According to HSE, γ-MnS in P63mc has a computed band-gap energy of 3.94 eV.
At the r²SCAN level, CdTe (temperature: 300) shows a largest principal value of the r2SCAN BTE lattice thermal conductivity tensor at 300 K of 6.18 W/(m K), an average LTC at 300 K excluding isotope scattering, from r2SCAN Boltzmann transport calculations of 6.31 W/(m K), a four-phonon scattering rate of heat-carrying phonons normalized to their total rate at 300 K (Boltzmann equation, r2SCAN functional) of 29.3 %, a κ-weighted median phonon MFP (r2SCAN, BTE, 300 K) of 186.6 nm, a κL along a at 300 K (BTE, r2SCAN) of 6.18 W/(m K) and a κ_lat,b (300 K, BTE, r2SCAN) of 6.18 W/(m K). Measurements on it find a thermal conductivity of 0.06 W/(cm K) (300 K).
According to Boltzmann equation in r2SCAN, calcite-type AlBO3 (temperature: 300) has an average lattice thermal conductivity at 300 K from the Boltzmann transport equation with r2SCAN of 44.33 W/(m K), a r2SCAN phonon thermal conductivity κph in the direction of poorest heat conduction at 300 K of 42.6 W/(m K), a lattice thermal conductivity anisotropy ratio κ_max/κ_min at 300 K (BTE, r2SCAN) of 1.06, an average frequency-normalised phonon linewidth at 300 K (Boltzmann transport, r2SCAN) of 0.50 % and a fraction of the phonon thermal conductivity carried by interband tunneling at 300 K (r2SCAN BTE) of 1.00 %.
At the a learned potential, on a structure that the potential relaxed and DFT didn't level, Ba3FGaO2Se2 in Pnma shows an equilibrium volume V0 from ML force field relaxation only (no DFT relaxation) of 23.90 Å³ per atom, a formation energy from a machine-learning potential on its own relaxed structure without DFT relaxation of -2.574 eV/atom and a MLP-predicted formation energy with respect to competing phases for a structure relaxed by the MLP only, without DFT of 207 meV atom⁻¹.
According to r2SCAN+rVV10, BiIrTe in P213 (temperature: 300) has a largest principal value of the r2SCAN BTE lattice thermal conductivity tensor at 300 K of 13.66 W/(m K), an average LTC at 300 K excluding isotope scattering, from r2SCAN Boltzmann transport calculations of 13.84 W/(m K), a four-phonon scattering rate of heat-carrying phonons normalized to their total rate at 300 K (Boltzmann equation, r2SCAN functional) of 3.4 %, a κ-weighted median phonon MFP (r2SCAN, BTE, 300 K) of 128.8 nm, a κL along a at 300 K (BTE, r2SCAN) of 13.66 W/(m K) and a κ_lat,b (300 K, BTE, r2SCAN) of 13.66 W/(m K).
At the rev-vdW-DF2 level, Pd3Sb2Te2 in R-3m shows a V/N of 23.4 Å³ per atom.
According to optB86b-vdW, In3Te4 in R-3m has a V/N of 30.9 Å³ per atom.
According to r2SCAN+rVV10, As2HfS2 in R-3m has a compression modulus of 32 GPa.
According to r²SCAN, Tl2MgNiAl10F36 in P-1 (remark: without scattering by spins) has a κL along a at 300 K (BTE, r2SCAN) of 2.26 W/(m K), a κ_lat,b (300 K, BTE, r2SCAN) of 2.81 W/(m K), a lattice contribution to the c-axis thermal conductivity at 300 K from Boltzmann transport theory at the r2SCAN level of 3.00 W/(m K), an average LTC at 300 K excluding isotope scattering, from r2SCAN Boltzmann transport calculations of 2.68 W/(m K) and a largest principal value of the r2SCAN BTE lattice thermal conductivity tensor at 300 K of 3.02 W/(m K).
At the Boltzmann equation in r2SCAN+rVV10 level, MgS in F-43m (temperature: 300, grain: 20) shows an average lattice thermal conductivity at 300 K from the Boltzmann transport equation with r2SCAN of 42.03 W/(m K), a κ_lat along the lowest-conductivity axis (T = 300 K, BTE, r²SCAN) of 42.03 W/(m K), a lattice thermal conductivity anisotropy ratio κ_max/κ_min at 300 K (BTE, r2SCAN) of 1.00, an average frequency-normalised phonon linewidth at 300 K (Boltzmann transport, r2SCAN) of 0.66 %, a fraction of the phonon thermal conductivity carried by interband tunneling at 300 K (r2SCAN BTE) of 0.47 % and an orientationally averaged lattice contribution to the thermal conductivity for a crystallite size of 20 nm at 300 K (vdW-corrected r2SCAN) of 10.0 W/(m K).
According to r2SCAN+rVV10, the (130) surface plane of Cd5Li6Sb4Sn in P1 has an E_surf of 0.60 J m⁻².
According to PBEsol+DMFT at 600 K with no U on the anions, Fe5Mn3O12 in R-3 (double counting: following, bands: pbesol, kelvin: 600, wavelength: 633) has a reflectivity at 633 nm (DMFT) of 15 %, an optical absorption coefficient α at λ = 633 nm (DMFT) of 5.1 per μm, an optical absorption edge of the insulator at α = 5 μm⁻¹ from dynamical mean-field theory of 1.4 eV and a DMFT solar absorptance of a 200 nm film of 61 %.
According to r²SCAN, ZrNbC2 in P4/nmm has a net magnetization of 0.00 μB/atom.
At the HSE level, O6SiSn2Ti in R3m shows a computed minimum direct energy gap of 2.24 eV, a computed SOC-corrected band gap of 1.72 eV, a mass density of 6.08 g cm⁻³ and a formation energy ΔEcp relative to the most competing phases of 312 meV atom⁻¹.
At the r2SCAN+U level, BaNi4O8 in P-3m1 shows a ΔEf of -1.22 eV/atom.
At the r2SCAN+D4 level, GeTe in Cmc21 shows a mass density of 4.88 g cm⁻³ and a formation energy ΔEcp relative to the most competing phases of 134 meV atom⁻¹. In the lab, GeTe (R3m) shows a density of 6.2 g/cm³ (approximate).
According to r²SCAN, the (110) surface plane of double perovskite Ba2O6SbSc has an E_surf of 1.46 J m⁻².
At the r2SCAN+rVV10 level, GeNb2Te4 in P-1 (temperature: 300) shows a lattice contribution to the c-axis thermal conductivity at 300 K from Boltzmann transport theory at the r2SCAN level of 13.60 W/(m K).
At the Meep, on r2SCAN level, ReSi2W in P-6m2 shows a photomask dense-line image contrast of 95.6 % and a reticle-induced offset in best focus between two pitches of 4.5 nm.
At the Boltzmann equation in r2SCAN+rVV10 level, NiPtS2Cl2 in P-3m1 (temperature: 300) shows a mean relative phonon linewidth at 300 K (dispersion-corrected r2SCAN) of 0.8 % and a fraction of the phonon thermal conductivity carried by interband tunneling at 300 K (r2SCAN BTE) of 0.31 %.
According to r2SCAN+rVV10, ScBr3 in R-3 has a shear elastic modulus of 10 GPa and a modulus of elasticity of 25 GPa.
According to HSEsol, of the electrons alone, at long wavelengths, cinnabar-type HgSe in P3121 has a birefringence magnitude of 0.314 and a refractive index of 3.068. When HgSe (F-43m) is measured, the refractive index is 3.46 (at 589 nm).
According to r²SCAN, As4Ge2MgZn in I-4 has a computed minimum direct energy gap of 0.78 eV.
At the GGA-PBEsol level, Co4FeGa2Sc in I41/amd shows a computed band-gap energy of 0.00 eV.